{"compound": "Ir7Ni", "space_group": "No. 225", "system": "Mn_Ir defect (next to 12 Ir), on 1 of 28 sublattice sites", "method": "HSE12s", "remark": "doubtful: the run may have ended in a false, metastable or unconverged electronic or spin state", "density of states within about 0.4 eV of the Fermi energy [states/eV per atom]": 0.540, "spin polarization near the Fermi level [%]": -8.15, "total spin moment ms of the cell [μ_B]": 13.12, "largest local magnetic moment (spin contribution) [μ_B]": 4.306}
{"compound": "silver sulfide", "space_group": "No. 19", "system": "(001) face, 7.1 Å slab", "method": "DFT-r2SCAN", "IP [eV]": 5.3}
{"compound": "RbBeCl3", "space_group": "No. 36", "method": "DFT-HSE06", "theoretical largest gap near EF [eV]": 6.742, "theoretical gap between the highest occupied and lowest unoccupied levels [eV]": 6.742}
{"compound": "CuTeSe", "space_group": "No. 198", "method": "DFT-r2SCAN", "a [Å]": 6.397}
{"compound": "LaFAt2", "space_group": "R3m", "system": "sheet, 4 layers", "method": "rVV10", "remark": "doubtful: the result may have an error that comes from the set-up or the analysis", "IP [eV]": 5.7}
{"compound": "Na2UI6", "space_group": "R-3", "system": "sheet, 1 layer", "method": "r²SCAN+D3(BJ)", "electron affinity (EA) [eV]": 5.2}
{"compound": "As3Se2", "space_group": "No. 166", "system": "V_Se^× defect, 35-atom simulation cell", "method": "r²SCAN+D3(BJ)", "density of states within about 0.4 eV of the Fermi energy [states/eV per atom]": 0.337}
{"compound": "Pt6PdNi", "space_group": "No. 123", "system": "Pd_Pt^× defect (next to 4 Pd and 8 Pt), supercell size: 32 atoms, reference: pure elements", "method": "MACE-MPA-0 (machine-learned potential)", "defect formation enthalpy ΔHf [eV]": -0.1}
{"compound": "TaPtNiCu", "space_group": "No. 119", "method": "GAM", "density of states within about 0.2 eV of the Fermi energy [states/eV per atom]": 0.696, "average Fermi velocity [10⁵ m/s]": 1.754}
{"compound": "VTlF2", "space_group": "No. 166", "system": "(11-20) face, 9.8 Å slab", "method": "CHGNet 0.3.0 (machine-learned potential)", "specific surface energy [J/m2]": 0.5}
{"compound": "In2AlSb3", "space_group": "No. 59", "system": "(100) face, 7.5 Å slab", "method": "DFT-PBEsol", "remark": "doubtful", "work function Φ [eV]": 4.1}
{"compound": "LaCu7O12", "space_group": "No. 204", "system": "La_Cu^× defect (6-fold site), 40-atom simulation cell", "method": "DFT-r2SCAN", "mean radial shift ⟨Δr⟩ of the defect's first neighbours (negative if inward) [Å]": 0.271, "maximum host-atom displacement [Å]": 0.279}